amorphous In-Ga oxide (In:Ga = 2:1), O atom (bonded to 1 In and 2 Ga; 2.97 Å from the defect) at interstitial H (charge +1; as a hydroxyl; nearest metals In at 2.5 Å, Ga at 2.6 Å, In at 2.6 Å, Ga at 2.8 Å and In at 2.8 Å); r2SCAN meta-GGA (remark: not checked against measurements; a learned potential made the glass; without the cell's charged background, about 0.2 eV higher per unit of positive charge; with the core hole its sign may differ); O 1s binding energy shift without final-state effects, relative to the O average in the defect-free film 0.16 eV; initial-state O 1s core-level shift (CLS) from the same atom's binding energy in the pristine structure 0.03 eV
gas-phase ligand exchange NiH(tmeda)Cl + AlH3 → NiH2(tmeda) + AlH2Cl, tmeda: tetramethylethylenediamine; PBE0-D3(BJ)//ωB97X-D3(BJ) (remark: not checked against measurements; a ground state's spin is unsure); enthalpy change at 298 K from the separated reactants to the singlet activated complex of step 2 of 2 -136.0 kJ mol⁻¹
the reaction Ru(acac)3(g) + 3 Al(C2H5)3(g) → RuAl(s) + 2 Al(C2H5)2(acac)(g) + 3/4 CHCCCH(g) + 5 C2H4(g) + 2 CO(g) + 21/4 H2(g), acac: acetylacetonate; ωB97M-V with measured sublimation enthalpies and rev-vdW-DF2's formation energy of the solid (remark: this method missed its lab check); ΔH_rxn(298 K) 2.90 eV
a shorted capacitor of polar (Pca21) Hf0.5Zr0.5O2 (111) between Rh(111) electrodes, 6 cation planes thick, ordered alloy, fcc Rh strained to fit the film, abrupt single-domain model, polarization counted from cubic fluorite, with 1/2 N added for each outermost cation at its top interface, polarized toward the top interface, at the interface that the polarization points away from; r2SCAN+rVV10 (remark: not checked against measurements); areal density of Hf(film)–Rh(electrode) contacts 15.5 per nm²; minimum distance between Hf in the film and Rh in the electrode 2.96 Å; mean interfacial bond length between film Hf and electrode Rh 3.39 Å
the aqueous reaction H3PO4 + SiH(OH)(GeH3)2 → H2O + P(O)(OH)2(OSiH(GeH3)2), undissociated molecules at 1 mol/L in pure water, no explicit solvent; PBE0-D3(BJ)/SMD//B3LYP-D4 (remark: checked against only a few measurements); Δ_rG(25 °C) 2.7 kJ mol⁻¹
InGaZnO4 in P2/m, Mg on Zn's site next to a vacancy of Zn, with its cations ordered, net spin 1 μB at charge -1 and 0 μB at charge -2; HISS (remark: one charge is never the lowest (negative U); the carrier changes its orbital on the way; such barriers missed their lab check, and real ones can be far lower); classical electron-capture energy barrier from the crossing of the configuration-coordinate curves, initial charge -1 0.09 eV; activation barrier for capture of an electron at charge -1, Marcus model 0.12 eV; nonradiative hole capture barrier in the Marcus approximation, charge state -2 before capture 0.01 eV
indium phosphide (InP), Sn_In-V_P, in its lowest form at each charge; HSE06 hybrid DFT; minimum principal component of the elastic dipole tensor, charge state +2, Fermi level at the valence band maximum (positive for expansion) 3.1 eV; intermediate principal component of the defect elastic dipole in charge state +2, Fermi energy at the valence-band maximum, positive for a defect that expands the host 3.4 eV; P_max(q = +2, E_F = E_VBM), largest eigenvalue of the elastic dipole tensor (positive = expansion) 3.4 eV
adsorbate-free α-Al2O3(0001), band of the symmetric Si-C stretch of CH3 bonded to Si (one mode per cell) at the reacting site after the step SiMe2(NMe2)2 → SiMe2(NMe2)* + NMe2*, 1.4 nm² cell; DFT (PBEsol) (remark: other bonds also changed, which the equation doesn't show; the product may have lower forms); mean length of the bonds involved in the stretch 1.845 Å
4H-silicon carbide, B_C-F_i, 4H polytype, charge +2, Cs symmetry, local vibrational mode: the 2nd highest of 2, an asymmetric Si-B-Si stretch; r2SCAN meta-GGA; harmonic frequency 1026 1/cm; harmonic wavenumber ν̃ after ¹¹B → ¹⁰B isotope substitution of the defect boron atom 1063 1/cm
phosphorus (P) in Cmce, black-phosphorus-type structure, axes a < c < b, in shear on (010) along [101], other stresses relaxed; r2SCAN+rVV10; volumetric strain at a shear strain of 15.8% 2.1 %; volumetric strain at a shear strain of 17.5% 2.5 %
the aqueous cleavage of the Si-N bond of Si(NH2)F2-N(SiH3)2 (a cluster model of silicon nitride) by HF with HCl, 3 further explicit waters, etchant at 1 mol/L, its parts already together, associative path; ωB97M-V/SMD//B3LYP-D4 (remark: this method missed its lab check; a structure keeps a stray imaginary mode); electronic energy of the 5th TS (Si-N bond breaks) minus the sum of the electronic energies of the isolated reactants -140.0 kJ mol⁻¹
individual Co adatom at the Au(111) B-step with triangular microfacets; transition-state theory on RPBE with r2SCAN+rVV10's prefactor (remark: the same calculation in r2SCAN+rVV10 missed its lab check on barriers); k_terrace per path for hopping (T = 25 °C) 3.2e+10 s⁻¹; k_terrace per path for hopping (T = 100 °C) 7e+10 s⁻¹
amorphous Ga-Zn oxide (Ga:Zn = 2:1), Ga atom (neighbours O at 1.81, 1.82, 1.89 and 2.05 Å; nearest metal Zn at 2.81 Å; 2.94 Å from the defect) at an O vacancy (charge +2; the missing O was bonded to 2 Ga and 1 Zn; nearest metals Zn at 2.4 Å, Ga at 2.5 Å, Ga at 2.8 Å, Ga at 2.9 Å and Zn at 3.3 Å); LAK on r2SCAN geometries (remark: such values missed their lab check; a learned potential made the glass); ⁷¹Ga quadrupole coupling constant (C_Q) 34.1 MHz; quadrupole asymmetry parameter η 0.65
fluorinated anatase TiO2(101), with 5.2 terminal F and 5.2 bridging F per nm², Mo atom (in Cl2MoO2; bonded to 2 O and 2 Cl, and to 2 F of the surface) of reacted MoO2Cl2 (turned into Cl2FMoO2 (with F from the slab, on F and Ti)), coverage 0.86 per nm²; PBEsol ΔSCF on r2SCAN+rVV10 geometries (remark: not checked against measurements; other products may be lower; less sure, as electrons probably drifted into a level that the hole pulls down; less sure for a transition metal in a compound); binding-energy shift ΔE_B of the Mo 3d5/2 level from that of Mo bound to 2 O and 2 Cl in gaseous MoO2Cl2 0.14 eV
GaAs in F-43m, Ti on Ga's site at the Ga core of the 90° Shockley partial, Burgers vector 1/6⟨112⟩, line along ⟨110⟩, glide plane (111), core structure: glide set, with the double-period reconstruction, one defect per 16.0 Å of line; r2SCAN meta-GGA; shortest interatomic distance to Ti at the core in charge state 0 2.50 Å; Löwdin charge on Ti at the dislocation core in charge state 0 0.93 e; local magnetic moment of Ti at the dislocation core, charge state 0 (Hirshfeld partitioning) 0.96 μB; distance r from the core center, most stable site, charge state 0 2.7 Å; ΔV/V (Voronoi) of its most favorable site in the clean core (q = 0) 6.9 %
thermal ALD of MoSi2 on Mo/Si-terminated tetragonal MoSi2(110) from Mo(PF3)6, then SiCl4, then H2, doses: 10 Pa for 2 s then 100 Pa for 10 s then 100 Pa for 10 s, with 5 s purges; a mean-field microkinetic model on r2SCAN+rVV10//rev-vdW-DF2 (worse than guessing on published processes) (remark: this model missed its lab check; some by-products' volatility is assumed; no growth of MoSi2; that may be false, as this functional puts deposition too far uphill); net Mo deposition per ALD cycle at 400 °C 0.00 atoms/nm²; net Si deposition per ALD cycle at 400 °C 0.00 atoms/nm²
the reaction O3* → O2* + O* on Ru(10-15) precovered with 8.9 O per nm², 1.35 nm² cell; harmonic transition-state theory on optB88-vdW//rev-vdW-DF2 (remark: the same calculation in rev-vdW-DF2 missed its lab check on clean surfaces' barriers; the layer rearranges into a higher form than its reference, and a lower one may exist; the search may have missed a lower arrangement of the layer; the barrier may be far too high, as the top wasn't joined to the reactant; any barrier to entering the layer is left out; no saddle, as the path falls straight to the products); log10 of the reactive uptake coefficient at 300 °C, excluding site blocking by the layer 0.0
diffusion of the pair of substitutional Sb and a vacancy on Si sites along the coherent interface of C54 TiSi2(001) with O-terminated α-quartz SiO2(0001), matched at 1:1 surface cells, rotated by 0.1°, SiO2 strained by -2.9% and -3.4%, with a the shortest axis and c the longest; RPBE (remark: the same calculation in r2SCAN missed its lab check; an idealized interface); energy change on moving the defect from bulk TiSi2 to the boundary (negative if energetically favourable) -2.71 eV
non-crystalline In2O3, O atom (of a hydroxyl; neighbours In at 2.24 Å (which has 5 O), In at 2.33 Å (6 O), In at 2.34 Å (6 O); H at 0.971 Å; 0.97 Å from the defect) at interstitial H (charge -1; as a hydroxyl; nearest metals In at 2.5 Å, In at 2.6 Å, In at 2.6 Å, In at 2.7 Å and In at 3.0 Å); HSE06 ΔSCF on r2SCAN geometries (remark: a learned potential made the glass; it may ionize in a larger cell; metals trap two of the electrons, and in HSE06 such forms are almost never as stable as charge +1; includes a lasting rearrangement of the glass; without the cell's charged background, about 0.2 eV higher per unit of positive charge); O 1s BE shift vs. mean O BE of the defect-free film 1.60 eV
glassy SnO2, one N2 molecule, at one cell's bottleneck, in a ring of 5 Sn and 5 O atoms, centred 1.75 Å from the nearest atom of the undisturbed glass, closest contact N to O 2.25 Å; r2SCAN on r2SCAN+rVV10 geometries (remark: not checked against measurements; a learned potential made the glass; bonds of the glass change; for the intact gas, which may also react with the glass); E_a for permeation (highest transition state on the easiest route through the glass vs. the free gas) 5.36 eV; diffusion barrier (highest point on the lowest-barrier path through the glass, relative to the lowest-energy site) 3.47 eV
silicon (Si), As_Si-Te_Si, net spin 1 μB at charge +2 and 0 μB at charge +1; HSE06 hybrid DFT (remark: it has rearranged away from the named sites; the pair isn't bound at some charges; one vibration describes it poorly; such values missed their lab check); Huang–Rhys factor S for relaxation in charge state +2 from the geometry of charge state +1 36; effective phonon energy at charge +2, +2/+1 configuration coordinate 12 meV; Huang–Rhys factor S for relaxation in charge state +1 from the geometry of charge state +2 23; effective phonon energy at charge +1, +2/+1 configuration coordinate 13 meV; spectral width of the emission at T = 0 K (e⁻ capture, initial q = +2) 0.07 eV
cubic yttrium oxide, Si_Y-V_O, charge +1, on the Y site with 6 O at 2.25 to 2.33 Å, atom: O with 1 Si at 1.73 Å and 3 Y at 2.37 to 2.51 Å, 1.7 Å from the defect; PBEsol ΔSCF on r2SCAN geometries (remark: such values missed their lab check); O 1s core-electron binding energy shift (ΔCEBE) relative to the pristine lattice 0.89 eV
monoclinic zirconia, C_O-Ti_Zr, charge +4, at a 3-fold site of O, C1 symmetry, local vibrational mode: the 2nd highest of 2, mainly a stretch of O-C; RPBE at r2SCAN's lattice (remark: its lab check passed, but had no case like this; the structure may be metastable in r2SCAN); harmonic frequency 1270 1/cm
amorphous In-Ga-Zn-O (In:Ga:Zn = 3:2:1), O atom (bonded to 1 In, 1 Ga and 2 Zn; 2.68 Å from the defect) at an O vacancy holding one H (charge +1; as H on metal; the missing O was bonded to 1 In, 1 Ga and 2 Zn; nearest metals In at 2.0 Å, Zn at 2.1 Å, Zn at 2.3 Å, Ga at 2.5 Å and In at 3.6 Å); LAK on r2SCAN geometries (remark: such values missed their lab check; a learned potential made the glass; includes a lasting rearrangement of the glass); electric quadrupole coupling constant C_Q of the O-17 nucleus -3.88 MHz